- HoFeO3 in Pnma: r2SCAN+U (remark: without LO-TO splitting) highest zone-center phonon 654 cm⁻¹
- C6H6CaCl2N2O in Pc: r2SCAN+rVV10 (remark: without LO-TO splitting) highest zone-center phonon 3509 cm⁻¹
- La3BeCrS7 in P63: r2SCAN (remark: without LO-TO splitting) highest zone-center phonon 528 cm⁻¹
- tetragonal Sr<sub>3</sub>EuCl<sub>8</sub> in I4/mmm, no. 139: r2SCAN+rVV10 (remark: without LO-TO splitting) highest zone-center phonon 216 cm⁻¹